Calculations on Nb2HfN (space group P4/nmm, No. 129) with HSE06 (remark: without LO-TO splitting) yield a maximum zone-center phonon frequency (no LO-TO splitting) of 546 1/cm.